Computed values

r²SCAN run on Zr₃Ge₂ (P4/mbm) finished: phonon-limited resistivity at room temperature along the most conductive direction (r2SCAN, with any spin-orbit correction) = 36.23 uOhm cm
r²SCAN run on Zr₃Y₅N₈ (R3̄m) finished: phonon-limited resistivity at room temperature along the most conductive direction (r2SCAN, with any spin-orbit correction) = 14.77 uOhm cm
r²SCAN run on Zr3ZnO (Cmcm) finished: phonon-limited resistivity at room temperature along the most conductive direction (r2SCAN, with any spin-orbit correction) = 28.18 uOhm cm
r²SCAN run on Pd₉Nb₂Zr (I4/mmm) finished: phonon-limited resistivity at room temperature along the most conductive direction (r2SCAN, with any spin-orbit correction) = 9.40 uOhm cm
r²SCAN run on Ga₂Pd₂Sm (I4/mmm) finished: phonon-limited resistivity at room temperature along the most conductive direction (r2SCAN, with any spin-orbit correction) = 23.01 uOhm cm
r²SCAN run on InTi₂N MAX phase, spin-orbit: if heavy finished: phonon-limited resistivity at room temperature along the most conductive direction (r2SCAN, with any spin-orbit correction) = 32.80 uOhm cm, resistivity anisotropy ρ_max/ρ_min (r2SCAN, with any spin-orbit correction) = 1.09, Ziman resistivity ρe-ph at T = 77 K (r²SCAN plus SOC correction, if any) = 2.90 uOhm cm, r2SCAN phonon-limited temperature coefficient of resistivity α at room temperature with any correction for spin-orbit coupling = 0.424 % per K, Drude relaxation time at room temperature (r2SCAN, with any spin-orbit correction) = 12.6 fs, ħω_p (r2SCAN, incl. any SOC correction) = 3.40 eV
r²SCAN run on In₅MgS₈ (R3̄m), spin-orbit: if heavy finished: phonon-limited resistivity at room temperature along the most conductive direction (r2SCAN, with any spin-orbit correction) = 63.86 uOhm cm, resistivity anisotropy ρ_max/ρ_min (r2SCAN, with any spin-orbit correction) = 1.28, Ziman resistivity ρe-ph at T = 77 K (r²SCAN plus SOC correction, if any) = 11.06 uOhm cm, r2SCAN phonon-limited temperature coefficient of resistivity α at room temperature with any correction for spin-orbit coupling = 0.373 % per K, Drude relaxation time at room temperature (r2SCAN, with any spin-orbit correction) = 7.9 fs, intraband plasma energy at the r2SCAN level = 2.89 eV
r²SCAN run on Cd₃Li₈ (R3̄m) finished: phonon-limited resistivity at room temperature along the most conductive direction (r2SCAN, with any spin-orbit correction) = 19.60 uOhm cm
r²SCAN run on GaSc₃O (Pm3̄m) finished: phonon-limited resistivity at room temperature along the most conductive direction (r2SCAN, with any spin-orbit correction) = 32.50 uOhm cm
r²SCAN run on Ag₂Pd₁₅La₂ (R3̄m) finished: phonon-limited resistivity at room temperature along the most conductive direction (r2SCAN, with any spin-orbit correction) = 55.34 uOhm cm
r²SCAN run on Cu3AsS4 (P-43m) finished: phonon-limited resistivity at room temperature along the most conductive direction (r2SCAN, with any spin-orbit correction) = 71.96 uOhm cm
r²SCAN run on AlMoGe (P3₂12) finished: phonon-limited resistivity at room temperature along the most conductive direction (r2SCAN, with any spin-orbit correction) = 41.60 uOhm cm
r²SCAN run on Nb₄TiC₄ (C2/m), spin-orbit: if heavy finished: phonon-limited resistivity at room temperature along the most conductive direction (r2SCAN, with any spin-orbit correction) = 17.83 uOhm cm, resistivity anisotropy ρ_max/ρ_min (r2SCAN, with any spin-orbit correction) = 1.79, Ziman resistivity ρe-ph at T = 77 K = 1.79 uOhm cm, r2SCAN phonon-limited temperature coefficient of resistivity α at room temperature with any correction for spin-orbit coupling = 0.450 % per K, Drude relaxation time at room temperature (r2SCAN, with any spin-orbit correction) = 16.3 fs, ħω_p (r2SCAN, incl. any SOC correction) = 3.71 eV
r²SCAN run on Er₅GeS₅ (C2/m) finished: phonon-limited resistivity at room temperature along the most conductive direction (r2SCAN, with any spin-orbit correction) = 23.93 uOhm cm
r²SCAN run on Nb₇BaO₉ (P4/mmm) finished: phonon-limited resistivity at room temperature along the most conductive direction (r2SCAN, with any spin-orbit correction) = 26.53 uOhm cm
r²SCAN run on InZr₂N (P6₃/mmc) finished: phonon-limited resistivity at room temperature along the most conductive direction (r2SCAN, with any spin-orbit correction) = 30.47 uOhm cm
r²SCAN run on TiB (Pnma) finished: phonon-limited resistivity at room temperature along the most conductive direction (r2SCAN, with any spin-orbit correction) = 9.67 uOhm cm
r²SCAN run on Cd₃Pd₅ (I4/mmm) finished: phonon-limited resistivity at room temperature along the most conductive direction (r2SCAN, with any spin-orbit correction) = 6.65 uOhm cm
r²SCAN run on PdBr (R3̄m) finished: phonon-limited resistivity at room temperature along the most conductive direction (r2SCAN, with any spin-orbit correction) = 98.64 uOhm cm
r²SCAN run on AlTi₆Si (P6̄m2) finished: phonon-limited resistivity at room temperature along the most conductive direction (r2SCAN, with any spin-orbit correction) = 58.33 uOhm cm
r²SCAN run on VNb₂C₂ (C2/c), spin-orbit: if heavy finished: phonon-limited resistivity at room temperature along the most conductive direction (r2SCAN, with any spin-orbit correction) = 18.91 uOhm cm, resistivity anisotropy ρ_max/ρ_min (r2SCAN, with any spin-orbit correction) = 2.87, Ziman resistivity ρe-ph at T = 77 K (r²SCAN plus SOC correction, if any) = 3.62 uOhm cm, r2SCAN phonon-limited temperature coefficient of resistivity α at room temperature with any correction for spin-orbit coupling = 0.414 % per K, Drude scattering time τ at room temperature = 10.9 fs, intraband plasma energy at the r2SCAN level = 3.72 eV
r²SCAN run on ZrCu2Si2 (I4/mmm) finished: phonon-limited resistivity at room temperature along the most conductive direction (r2SCAN, with any spin-orbit correction) = 24.61 uOhm cm
r²SCAN run on Zr₃N₂ (R3̄c) finished: phonon-limited resistivity at room temperature along the most conductive direction (r2SCAN, with any spin-orbit correction) = 30.88 uOhm cm
r²SCAN run on NbZr₃C (C2/m) finished: phonon-limited resistivity at room temperature along the most conductive direction (r2SCAN, with any spin-orbit correction) = 76.65 uOhm cm
r²SCAN run on MoAs (P6̄m2) finished: phonon-limited resistivity at room temperature along the most conductive direction (r2SCAN, with any spin-orbit correction) = 12.08 uOhm cm
r²SCAN run on PdLaO₃ (Pnma) finished: phonon-limited resistivity at room temperature along the most conductive direction (r2SCAN, with any spin-orbit correction) = 106.96 uOhm cm
r²SCAN run on Zr₃GeO (Cmcm) finished: phonon-limited resistivity at room temperature along the most conductive direction (r2SCAN, with any spin-orbit correction) = 29.34 uOhm cm
r²SCAN run on BaNaSi (Cmcm) finished: phonon-limited resistivity at room temperature along the most conductive direction (r2SCAN, with any spin-orbit correction) = 15.42 uOhm cm
r²SCAN run on NiLaSi₂ (Cmcm) finished: phonon-limited resistivity at room temperature along the most conductive direction (r2SCAN, with any spin-orbit correction) = 17.66 uOhm cm
r²SCAN run on Ru₅Nb₃B₂ (P4/mbm) finished: phonon-limited resistivity at room temperature along the most conductive direction (r2SCAN, with any spin-orbit correction) = 64.23 uOhm cm
r²SCAN run on Y₃GeSe₂ (Immm) finished: phonon-limited resistivity at room temperature along the most conductive direction (r2SCAN, with any spin-orbit correction) = 17.91 uOhm cm
r²SCAN run on Ag₆SrSi₂ (P4/mmm) finished: phonon-limited resistivity at room temperature along the most conductive direction (r2SCAN, with any spin-orbit correction) = 10.68 uOhm cm